formula & space group & functional & remark & mixing energy relative to Cu$_{2}$ZnSiTe$_{4}$ and Cu$_{2}$ZnSiSe$_{4}$ in the P1 structure [meV/atom] \\
\hline
Cu$_{2}$ZnSiTe$_{2}$Se$_{2}$ & P1, #1 & DFT (LDA) & doubtful: it includes the strain energy of another functional's geometry & 9.655 \\
Cu$_{4}$Zn$_{2}$Si$_{2}$Te$_{7}$Se & P1, #1 & DFT (PBEsol) & - & 7.457 \\